Computed values

K3Fe2F9 in P-62c / DFT-r2SCAN / net moment: 0.7 μB per atom
trigonal ZrWN$_2$ in P-3m1 / PET-OMat-S (machine-learned potential) / volume: 11 Å³ per atom